Calculated properties

gaseous NbF5(OMe2), name: (dimethyl ether)pentafluoroniobium
functional: B2GP-PLYP-D3(BJ)//ωB97X-D3(BJ)
remark: not checked against measurements
vertical ionization energy: 11.84 eV
adiabatic ionization energy (cation is a weakly bound complex of fragments): 10.54 eV
E(neutral) − E(anion) with both at the neutral equilibrium geometry: 0.52 eV
adiabatic electron affinity: 1.37 eV
vertical detachment energy (VDE) of the anion: 2.10 eV

ferroelectric Pca2_1 Hf0.5Zr0.5O2(001) film sandwiched between W(110) electrodes under short-circuit conditions, 8 cation planes thick, ordered alloy, bcc W strained to fit the film, abrupt single-domain model, polarization counted from cubic fluorite, with Ta in place of the metal of the electrode's first plane at its top interface, polarized toward the top interface, planes counted from the interface that the polarization points away from
functional: r²SCAN+rVV10
remark: not checked against measurements
mean net Bader charge on the cations of cation layer 7: 2.66 e
mean net Bader charge on the cations of cation layer 8: 2.18 e

CdF2 (111), reaction Cd* + 2 F* + 2 H2(g) → Cd vacancy + CdH2(g) + 2 HF(g) at a top Cd atom (originally bonded to 7 F), periodic surface cell, 1.50 nm² in area
functional: rev-vdW-DF2//r²SCAN+rVV10
remark: r2SCAN+rVV10 missed its lab check on which materials etch
ΔE_rxn per atom removed (overall reaction): 4.21 eV

adsorbate-free β-Si3N4(0001), surface Si atom (bonded to 3 N, and to F of the adsorbate; 0.3 Å below the adsorbate-free surface's top heavy atom; one of 3 alike) beside reacted MoF6 (split into F3Mo (on N) and 3 × F (on Si)), adsorption density 0.67 nm⁻²
functional: r²SCAN ΔSCF on r²SCAN+rVV10 geometries
remark: its lab check passed, but had no case like this; the surface is metastable, as it has a lower form; other products may be lower
EB(Si 2p3/2) (adsorbate-free surface E_vac = 0, calibrated to one experimental line): 107.31 eV
EB(Si 2p3/2) − EB(substrate Si 2p3/2): 0.50 eV
ΔBE_initial(Si 2p3/2) vs. substrate peak: 0.32 eV
final-state relaxation term in BE(Si 2p3/2) − BE(substrate Si 2p3/2): 0.18 eV

α-cristobalite SiO2(101) surface with 4.9 single silanol groups per nm², gain peak (mostly the C-H stretch of CH3 bonded to N) in the infrared difference spectrum (after less before, reacting groups only, field normal to the surface, 20 cm-1 line width) of the step O-SiMe3* + Sn(NMe2)4 → O-Sn(NMe2)3* + SiMe3(NMe2) (earlier: SiMe3(NMe2) binds at O-H and loses NMe2 as HNMe2), computational cell 1.6 nm² in area
functional: r²SCAN+rVV10
remark: such values missed their lab check in r2SCAN+rVV10; the product may have lower forms
ω_harm: 2946 cm^-1

hydroxylated hexagonal La2O3(0001) (10.0 OH/nm²), surface O atom (bonded to H and 2 La, and to Hf of the adsorbate; 0.2 Å above the adsorbate-free surface's top heavy atom) beside the adsorbed product of the step O-Hf(NEtMe)3* + H2O → O-Hf(NEtMe)2(OH)* + HNEtMe (earlier: Hf(NEtMe)4 binds at O-H and loses NEtMe as HNEtMe), adsorption density 0.83 nm⁻²
functional: r²SCAN+rVV10
remark: one of several forms of this termination; the surface is metastable, as it has a lower form; the product may have lower forms
O–H bond length: 0.96 Å
shortest O–La bond length: 2.63 Å
longest O-La bond distance: 2.68 Å
bond length between surface O and adsorbate Hf: 2.13 Å

gas-phase ligand exchange MoO2I2 + HN(CH3)2 → MoO2(N(CH3)2)I + HI
functional: ωB97M-V//ωB97X-D3(BJ)
remark: this method missed its lab check on transition metals' reaction enthalpies
heat of reaction ΔH at 298 K: 4.2 kJ/mol
free enthalpy of reaction ΔrG at 100 °C and 1 bar: 10.9 kJ/mol
free enthalpy of reaction ΔrG at 200 °C and 1 bar: 12.8 kJ/mol
free enthalpy of reaction ΔrG at 300 °C and 1 bar: 14.5 kJ/mol
free enthalpy of reaction ΔrG at 400 °C and 1 bar: 16.1 kJ/mol

zinc-blende gallium arsenide in F-43m, ruthenium at an interstitial site, total magnetic moment 1 μB for q = +1 and 2 μB for q = 0
functional: r²SCAN
remark: such values missed their lab check
emission linewidth at 0 K for electron capture by the +1 charge state: 0.11 eV

Si2H6/Si(111):Cl, with each top-layer Si bonded to a single Cl, non-dissociative adsorption, θ = 0.87 nm⁻²
functional: r²SCAN+rVV10
remark: at best metastable, as a reacted form is lower in r2SCAN+rVV10
d_min(Si_ads···Cl_surf), nonbonded: 3.69 Å
largest change in Si-Si bond length on adsorption: 0.005 Å
largest change in Si-H bond length on adsorption: -0.001 Å

NH3-promoted Si–N hydrolysis of the silicon nitride model cluster Si(OH)2F-NHSiH3 in water, 3 additional explicit H₂O, etchant at 1 mol L⁻¹, associative reaction path
functional: ωB97M-V/C-PCM//B3LYP-D4
remark: this method missed its lab check
Gibbs free energy of the reactant complex relative to the separated reactants at 25 °C: 13.3 kJ/mol
relative Gibbs energy of TS1 (Si-O bond forming and H transfer, 25 °C, separated reactants taken as zero): 38.4 kJ/mol
Gibbs free energy of the first intermediate (adduct) relative to the separated reactants at 25 °C: 16.1 kJ/mol
ΔG(separated reactants → TS2) at 25 °C (H transfer): 34.8 kJ/mol
ΔG of the second intermediate vs. separated reactants (adduct, 25 °C): 12.8 kJ/mol
Gibbs free energy of TS3 (Si-N bond cleavage) relative to the separated reactants at 25 °C: 14.0 kJ/mol

Ru segregant at the N-terminated Ir(111)/WC-type TaN(0001) coincidence interface, 1.02 nm² of interface per solute atom, surface cell ratio 16:13, relative rotation 13.9°, residual TaN strain 2.7% / 2.7%
functional: PBEsol
remark: the same calculation in r2SCAN missed its lab check; an idealized interface, with no sites tried inside the TaN; the fracture surfaces are metastable
Rice-Wang change in cleavage work per impurity atom (negative when embrittling), impurity left on the TaN side of the cleaved interface: 1.20 eV

hydroxylated m-HfO2(-111) slab carrying 2.3 terminal OH and 2.3 bridging OH groups per square nanometre, reaction O-H* + SiH2(NHtBu)2 → O-SiH2(NHtBu)* + tBuNH2 (first ligand exchange), simulation box cross-sectional area: 1.31 nm2
functional: r²SCAN+rVV10
ΔZPVE from isolated reactants to isolated products: 0.04 eV

reaction NiCp(NO)* → Ni(cyclo[CCHCHCHCH])(NO)* + H* on Ni-terminated δ-Ni2Si(100) (axes b < a < c) precovered with 15.3 Si per nm², slab area 1.05 × 10⁻¹⁴ cm² per cell
functional: r²SCAN+rVV10//rev-vdW-DF2
remark: the same calculation in rev-vdW-DF2 missed its lab check on clean surfaces' barriers; the surface itself rearranges; an adsorbed state may be short-lived; a lower path, on which other bonds change too, may exist
activation energy of the reverse reaction from the separately adsorbed products: 2.62 eV

CuAl2 in I4/mcm, C16 structure, in shear on (011) along [11-1], other stresses relaxed
functional: r²SCAN
lowest Christoffel eigenvalue ρv² over all propagation directions at 21% shear strain: 16.4 GPa

Ge(100)-(2×1):H,OH (one OH and one H per dimer, every OH on the same side of the row) after substituting Cl for 2.3 OH per nm², reaction OH(surface) + HCl(g) → Cl(surface) + H2O(g), periodic surface cell, 1.28 nm² in area
functional: (RPA+rSE)@PBEsol//r²SCAN+rVV10
remark: r2SCAN+rVV10 missed its lab check on metals
average reaction energy from zero to this coverage: -0.51 eV

Al diffusion along the Σ7(321)[-111] STGB in fcc Rh
functional: PBEsol
remark: the same calculation in r2SCAN missed its lab check
energy of Al in the substitutional position above its ground-state configuration there: 0.00 eV
energy of the Al_Rh–V_Rh pair relative to the most stable Al state there: 0.99 eV
relative energy of the Al interstitial or interstitialcy, referenced to the most stable Al state there: 1.00 eV

an antiparallel bilayer of CdCl2 on HfSe2 in AbC AcB stacking, sites lettered from the bottom, anions in capitals, strained to a common lattice
functional: rev-vdW-DF2 with spin-orbit coupling
remark: not checked against measurements
calculated Eg: 0.42 eV

gaseous InCl2(iPr-amd), name: dichloro(N,N'-diisopropylacetamidinato)indium
functional: binary-encounter-Bethe (BEB) theory on Hartree-Fock orbitals with an ωB97M-V threshold
remark: not checked against measurements
total electron impact ionisation cross-section at 70 eV: 32.4 Å²
total electron impact ionisation cross-section at 100 eV: 31.9 Å²
total electron impact ionisation cross-section at 200 eV: 25.7 Å²
total electron impact ionisation cross-section at 500 eV: 15.3 Å²
total electron impact ionisation cross-section at 1000 eV: 9.33 Å²

amorphous mixed oxide of indium, gallium and zinc in the atomic proportions 1:3:2, Ga atom (bonded to 4 O; 3.29 Å from the defect) at interstitial H (charge +1; as a hydroxyl; nearest metals Ga at 2.4 Å, In at 2.6 Å, Ga at 2.7 Å, Zn at 2.9 Å and Ga at 3.2 Å)
functional: LAK on r²SCAN geometries
remark: such values missed their lab check; a learned potential made the glass
⁷¹Ga C_Q: 13.4 MHz

ScAl in Pm-3m, vacancy-mediated migration of zirconium, substitutional on the Sc site, paired with a Sc vacancy, chemical potentials limited by the elemental phases or spontaneous vacancy formation, competing compounds neglected
functional: optB86b-vdW on r²SCAN geometries
remark: the same calculation in r2SCAN missed its lab check; the whole cell distorts, so it may depend on the cell's size; diffusion in real samples may be far faster
activation energy of diffusion with equilibrium vacancies, Sc-rich: 2.64 eV
activation energy of diffusion with equilibrium vacancies, Al-rich: 1.69 eV

amorphous Ga-Zn-O with Ga:Zn = 2:1, O atom (neighbours Ga at 1.86 Å (which has 4 O), Ga at 1.86 Å (4 O), Ga at 2.04 Å (5 O)), melt-quench model no. 7, without defects, 1 eV smearing, energy calibration from the experimental ZnO peak position
functional: r²SCAN with half a core hole
remark: such values missed their lab check; a learned potential made the glass
X-ray absorption onset E_onset at the O K edge (0.25 Mb criterion): 532.65 eV
centroid energy of the O K-edge absorption spectrum between 528 and 548 eV: 539.12 eV
X-ray absorption peak energy Ep (O K edge, 1st of 2 peaks): 536.1 eV
absorption peak position E_peak at the O K edge (peak 2 of 2): 538.3 eV

near-interface V_Si at SiO2/relaxed Si0.25Ge0.75(001), 1.0 Å into the Si0.25Ge0.75 from interface 1, at a site bonded to 1 Ge + 1 O + 2 Si, Fermi level at the VBM of Si0.25Ge0.75, against Si
functional: HISS
remark: one site in one model; includes a wider rearrangement of the stack; not checked against measurements
E_f (q = +2): 3.74 eV
E_f (q = -1): 3.17 eV

rutile (titanium dioxide), chromium at the titanium position, total magnetic moment 2 μB for q = 0 and 3 μB for q = -1
functional: DD-r²SCAN
remark: depends on the cell's size; the host also self-traps holes; such barriers missed their lab check, and real ones can be far lower
Marcus activation energy for hole capture by the defect in charge state -1: 0.00 eV

the intermediate in the aqueous cleavage of the In-N bond of InF2(H2O)-NHIn(OH)2(H2O) (a cluster model of InN) by HF, 3 further explicit waters, etchant at 1 mol/L, a path on which the metal first binds the new group; at this point: with the bond whole and a new group other than water on the metal
functional: ωB97M-V/SMD//B3LYP-D4
bond order (Wiberg) of the In–N linkage to the departing fragment: 0.44
IAO net charge q(In) of the central atom: 1.62 e
IAO atomic charge on the departing N atom: -1.01 e

polar orthorhombic (Pca21) ZrO2 with La on 12.5% of the cation sites and compensating vacancies on 3.12% of the O sites, (111) film at 0% biaxial strain, one quasi-random Zr28La4O62 cell, uniform polarization reversal through the tetragonal structure
functional: HSE06 on r²SCAN+rVV10 geometries
remark: not checked against measurements; the polar phase is strongly distorted; the tetragonal structure is distorted; the reversed state isn't stable
activation energy to reach the tetragonal phase: 8.7 meV per formula unit

clean Cu(110), reaction H2O → OH* + H* (dissociative adsorption), slab model with a 1.08 nm² lateral cell
functional: RPBE//r²SCAN+rVV10
remark: r2SCAN+rVV10 missed its lab check on barriers
activation energy with respect to the adsorbed reactant: 0.96 eV
transition-state energy relative to the separated reactants: 0.85 eV
reverse activation barrier Ea(rev): 0.84 eV

the gas-phase protolysis Si(CH3)4 + CH3SH → Si(CH3)3(SCH3) + CH4
functional: ωB97X-D3(BJ)
r_Si–S (new bond in product 1): 2.14 Å
Mayer bond index for the Si-S bond formed in the first product: 1.10
net atomic charge of Si in the first product by Hirshfeld partitioning: 0.35 e
H–C internuclear separation for the new bond in the second-listed product: 1.10 Å
MBO of the newly formed H–C bond in product 2: 1.00

the reaction SiI2CH3* → CH3* + SiI2* on Mo/Si-terminated tetragonal MoSi2(110)
functional: harmonic transition-state theory on r²SCAN+rVV10//rev-vdW-DF2
remark: the same calculation in rev-vdW-DF2 missed its lab check on barriers
log10 of the forward rate coefficient in s⁻¹ at 200 °C: -9.5
log10 of the forward rate coefficient in s⁻¹ at 300 °C: -5.6
log10 of the forward rate coefficient in s⁻¹ at 400 °C: -2.9
300 °C reverse rate constant per site at unit coverages, log10(k/s⁻¹): 2.4

Pca2₁ HfO2 with 6.25% Tb on cation sites, compensated by vacancies on 1.56% of O sites, zero stress, single Hf30Tb2O63 SQS, homogeneous polarization switching via Pbcm, O ions crossing the cation planes
functional: r²SCAN+rVV10
mean anion displacement relative to the cations: 0.700 Å
Z* of an anion averaged over its travel: -2.04 e

(0001)-oriented AlN with three-quarters of a monolayer of fluorine atoms, referenced to the topmost aluminum layer, surface Al atom (bonded to 3 N, and to C of the adsorbate; 1.9 Å below the adsorbate-free surface's top heavy atom) beside intact adsorbed SiMe3(NMe2), adsorption density 1.00 nm⁻²
functional: HSE06 ΔSCF on r²SCAN+rVV10 geometries
remark: its lab check passed, but had no case like this; the slab has an unscreened polarization field; the slab's own field lowers the top's lines by roughly 0.55 eV against the substrate's; a bond of the surface opens
EB(Al 2p3/2) − EB(substrate Al 2p3/2): 0.33 eV

isolated Au adatom at a close-packed step edge of Ir(100)
functional: transition-state theory on PBEsol with r²SCAN+rVV10's prefactor
remark: the same calculation in r2SCAN+rVV10 missed its lab check on barriers
hopping rate per path for step descent at 25 °C: 0.27 s⁻¹
hopping rate per path for step descent at 100 °C: 110 s⁻¹
hopping rate per path for step descent at 250 °C: 94000 s⁻¹
hopping rate per path for step descent at 400 °C: 4e+06 s⁻¹

amorphous In-Zn-O with In:Zn = 1:3, O atom (neighbours Zn at 1.88 Å (which has 4 O), Zn at 1.94 Å (4 O), Zn at 1.97 Å (4 O), Zn at 1.99 Å (4 O)), no defects, quench #6
functional: HSE06 ΔSCF on r²SCAN geometries
remark: not checked against measurements; a learned potential made the glass
EB(O 1s) − ⟨EB(O 1s, defect-free film)⟩: 0.38 eV